Calculated properties

crystal & symmetry & method & result \\
\hline
monoclinic Cr$_2$F$_7$Sc & C2/m & r2SCAN+U & maximum atomic magnetic moment μ$_{max}$ 2.91 Bohr magnetons; magnetisation μ$_{0M}$ 0.00 T; E(lowest non-FM order) − E(FM) -133 meV per magnetic atom \\
half-Heusler PdSbY & F$\bar{4}$3m & DFT-PBE & ΔH$_f$ -1.1 eV atom⁻¹ \\
cubic sodium tetraselenophosphate & I$\bar{4}$3m & DFT-PBE & ΔH$_f$ -0.8 eV atom⁻¹ \\
monoclinic Ba$_2$F$_{13}$Lu$_3$ & C2/m & DFT-PBE & net magnetic moment μ 0.0 μB/atom \\